Simulation summary

When cubic SiV3 (-1% strain applied along the [110] axis) is calculated with DFT-HSE06 (remark: without LO-TO splitting), the highest zone-center phonon frequency is 362 cm-1.

When Ta2NiIrPt2Zn2 (C222) is calculated with DFT (LDA), the density of states within about 0.2 eV of the Fermi level is 0.596 states/eV per atom.